Simulation summary

Crystal & Symmetry & System & Method & Remark & DOS within ~0.2 eV of EF [states/eV per atom] \\
\hline
PtNiGeSi & P4mm & (110) surface, 4.7 Å film & LDA & - & 0.276 \\
MoGe & P213 & (001) surface, 7.5 Å film & PBE & - & 0.688 \\
AuInSn2 & P4/mmm & (110) surface, 4.8 Å film & PBEsol & doubtful & 0.511 \\
AgAl3(010) surface & C2/m & 8.9 Å film & PW91 & - & 0.349 \\
WMoGeSi3(010) surface & Amm2 & 4.6 Å film & PBEsol & - & 0.690 \\
VMoN2(10-10) surface & P-3m1 & 4.8 Å film & LDA & - & 0.592 \\
CoNiSi4(100) surface & P4/nmm & 5.7 Å film & PBE & - & 0.511 \\
fcc ruthenium(111) surface & - & 4.4 Å film & LDA & - & 1.429 \\